Q: What does HSE06, with a core hole and no reference give for Al15HfLa15O48Sn (space group #146) (element: O)?
A: The average O 1s binding energy (HSE06, core hole) is 527.82 eV.